With HSE06 ΔSCF on r²SCAN+rVV10 geometries, we obtain for a Hf atom (in C7H11HfN; bonded to N and 5 C, and to 4 O of the surface) of the adsorbed product of the step O-H* + O-Hf(C5H5)(NMe2)2* → (O)2Hf(C5H5)(NMe2)* + HNMe2 (earlier: HfCp(NMe2)3 binds at O-H and loses NMe2 as HNMe2) on surface-hydroxylated m-HfO2(-111) (2.3 OH_t and 2.3 OH_br per nm²) (coverage 0.76 per nm²) (remark: its lab check passed, but had no case like this; its calibration, in a metal, may not carry over; the product may have lower forms; less sure for a transition metal in a compound) a core-level Hf 4f7/2 binding energy (from the vacuum level of the adsorbate-free surface, calibrated to one measured line) of 20.77 eV.